Computed values

According to LDA on r²SCAN+rVV10 geometries, a substrate-free HfO₂ film with a thickness of 8 cation layers, cut parallel to the (011) plane of the polar Pca21 crystal (polar axis c, in-plane lattice relaxed, with areas as cut, with 1 × (OH⁻ added on the positive face and H⁺ added on the negative face) per 37 Å² cell) (remark: not checked against measurements) has a specific surface energy (mean of both faces, relative to the crystal and free H2O at 0 K) of 1.24 J m-2, a relative energy (references: bulk monoclinic P21/c and free H₂O, 0 K) of 406.9 meV per cation and a parent bulk phase energy with the monoclinic (P21/c) bulk set to zero of 48.6 meV per cation.
At the LDA on r²SCAN+rVV10 geometries level, a substrate-free ZrO₂ film with a thickness of 6 cation layers, cut parallel to the (001) plane of the polar Pca21 crystal (polar axis c, with 1 × (F⁻ added on the positive face and O replaced by F on the negative face) per 27 Å² cell) (remark: not checked against measurements) shows a specific surface energy (mean of both faces, relative to the crystal and free HF and H2O at 0 K) of 1.10 J m-2, an excess energy over the bulk monoclinic (P21/c) polymorph and free HF and H₂O molecules at 0 K of 346.2 meV per cation, a parent bulk phase energy with the monoclinic (P21/c) bulk set to zero of 40.1 meV per cation and a vacuum level difference between the polar faces (positive minus negative) of -1.03 eV.
According to LDA on r²SCAN+rVV10 geometries, a slab model of the monoclinic Hf₀.₅Zr₀.₅O₂ (011) surface (P21/c, free-standing, 3 cation layers) (Hf and Zr in alternate planes, bare) (remark: not checked against measurements) has a specific surface energy (mean of both faces) of 1.90 J m-2, a relative energy ΔE referenced to monoclinic P21/c bulk of 1484.8 meV per cation and an abs. face-to-face vacuum-level offset of 0.70 eV.